r²SCAN+rVV10 predicts that Zn3GeAs2Se2 (space group P-4m2, tetragonal) has a net moment of 0.0 μB/atom. r²SCAN+rVV10 gives Sc2O2Se (space group P-3m1, trigonal) a bulk modulus of 141 GPa. r²SCAN+U predicts that nickel palladium oxide (NiPd3O4) (space group Cmmm, orthorhombic) has a density of 7.56 g/cm³, an energy above competing phases of 55 meV/atom and a states at Fermi level of 0.06 per eV per atom. HSE06 hybrid DFT predicts that CuBiTeSe (space group R3m, rhombohedral) has an energy of formation of -0.3 eV/atom. the Boltzmann equation for a metal (on r²SCAN's electron-phonon coupling, with PBEsol's spin-orbit correction) gives D03 W3Ta (spin-orbit: if heavy) a phonon-limited resistivity at 300 K of 5.05 μΩ cm, a phonon-limited resistivity at 300 K along the best direction in r2SCAN, with any correction for spin-orbit coupling of 5.05 μΩ cm, a ratio of the highest to the lowest resistivity by direction in r2SCAN, with any correction for spin-orbit coupling of 1.00, a mean free path of electrons at 300 K in r2SCAN, with any correction for spin-orbit coupling of 23.2 nm, a Drude lifetime of the electrons at 300 K in r2SCAN, with any correction for spin-orbit coupling of 22.2 fs and a resistivity at 300 K of a square wire 8 nm wide in r2SCAN, with any correction for spin-orbit coupling of 21.3 μΩ cm. r²SCAN+U gives magnesium vanadium oxide (MgV2O5) (space group Cmcm, orthorhombic) a computed least direct gap of 2.28 eV. r2SCAN meta-GGA gives chalcopyrite-type CuPN2 (temperature: 300) a lattice thermal conductivity along c at 300 K by the Boltzmann equation in r2SCAN of 17.05 W/(m K). HSE06 hybrid DFT predicts that cadmium arsenide (CdAs2) (space group C2221, orthorhombic) has a computed least direct gap of 1.81 eV. r²SCAN+rVV10 gives Th3O4S (space group R-3m, rhombohedral) a volume of 17 Å³/atom. r²SCAN+rVV10 gives AuAgSiSe3 (space group Cc, monoclinic) a bulk modulus of 42 GPa. r2SCAN meta-GGA gives aluminum tin selenide (Al2SnSe) (space group I-42d, tetragonal) a volume of 27 Å³/atom. HSE06 hybrid DFT gives InGeSbTe4 (space group Pnma, orthorhombic) a computed band gap of 0.3 eV.